Calculated properties

r²SCAN gives La4RuGe (C2/c, #15) an elastic stiffness constant C44 of 24.1 GPa, an elastic stiffness constant C55 of 22.4 GPa, an elastic stiffness constant C66 of 14.2 GPa, an elastic stiffness constant C15 of 15.2 GPa, an elastic stiffness constant C25 of 3.2 GPa and an elastic stiffness constant C35 of 1.5 GPa. r²SCAN predicts that Hf2CuB2 (Cmmm, #65) has a Re εr at 633 nm wavelength of 1.8 and an imaginary permittivity ε″ at 633 nm of 11. r²SCAN predicts that Cs2ZrMo3O12 (C2/c) has an average QTAIM atomic volume of Cs of 36.9 Å³, an average QTAIM atomic volume of Zr of 10.2 Å³, an average QTAIM atomic volume of Mo of 11.0 Å³ and an average QTAIM atomic volume of O of 18.2 Å³. r²SCAN gives Bi3ScO6 (P21/c, #14) a valence-band separation Ev1 − Ev2 of 0.00 eV.